With DFT (r2SCAN), we obtain for Zn6TiHf2 (space group P6/mmm) a ΔEf of -0.25 eV atom⁻¹.
Calculations on Sc2Ni3In5 (space group Cmc21) with DFT (r2SCAN) yield a ΔEf of -0.36 eV atom⁻¹.